First-principles data

Crystal	Case	Theory	Remark	Result
a-SiO2 slab with 4.1 surface OH per nm²	reaction [C6H5O]* + MoCl5 → Cl* + [C6H5O]MoCl4 at a full inhibitor layer of phenol (bound by phenol + OH* → C6H5O* + H2O; 4.1 per nm²), supercell area of 1.45 nm²	r²SCAN+rVV10	one patch of a glass that a learned potential made; the slab has a lower form	reacting Mo-O distance at the transition state 2.02 Å; reacting Cl-Si distance at the transition state 2.17 Å; reacting Mo-Cl distance at the transition state 2.53 Å; reacting O-Si distance at the transition state 2.28 Å
Mo(110) (clean surface)	reaction [C4H7O]* + MoF6 → F* + [C4H7O]MoF5* at a full inhibitor layer of butanal (bound by butanal → C4H7O* + ½ H2; 5.9 per nm²), supercell area of 1.54 nm²	r²SCAN+rVV10	other bonds change too	reacting Mo-O distance at the transition state 2.28 Å; reacting Mo-F distance at the transition state (shorter of two) 2.08 Å; reacting Mo-F distance at the transition state (longer of two) 2.72 Å